cubic FeAg3 (space group Pm-3m) by r2SCAN+rVV10 (remark: not the ground state) => density of states N(E) averaged over approximately EF ± 0.2 eV 1.219 states/eV per atom, ⟨vF⟩ 2.812 10⁵ m/s, spin polarization near EF -75.05 %, largest local magnetic moment (spin contribution) 3.192 μB
orthorhombic VFeCoNi (space group Pmmm), in the VRuCoNi lattice by DFT-LDA (remark: doubtful) => orbital part of the moment on the most strongly magnetic element 0.052 μB
CsCl-type lithium chloride by GGA-PBEsol => energy relative to the rock-salt phase 269.1 meV atom⁻¹
monoclinic TiPtNi2Si4 (space group Pm) by r2SCAN meta-GGA => density of states N(E) averaged over approximately EF ± 0.2 eV 0.504 states/eV per atom